First-principles data

When the splitting of adsorbed H2 into 2 adsorbed hydrogen atoms on the ruthenium (0001) surface carrying 6.9 CH3 species per square nanometer (1.02 nm² cell) is calculated with harmonic transition-state theory on r²SCAN+rVV10//rev-vdW-DF2 (remark: the same calculation in rev-vdW-DF2 missed its lab check on clean surfaces' barriers), the log10 of the site-normalized backward rate constant in s⁻¹ at unit coverages, 300 °C is 9.6 and the log10 of the reactive sticking probability at 300 °C, assuming no blocking by the layer is 0.0.